Simulation summary

Within r2SCAN, Ag1 Au1 Ra1 [No. 109] is found to have a formation energy of -0.51 eV atom⁻¹. Within vdW-DF-cx, Ge2 Sb2 Se3 Te2 [No. 164] is found to have a formation energy of -0.20 eV atom⁻¹. Within r2SCAN+D4, SbCl [P21/m] is found to have a formation energy of -0.59 eV atom⁻¹. Within r2SCAN, Hg2 Li3 Na1 [No. 191] is found to have a formation energy of -0.24 eV atom⁻¹.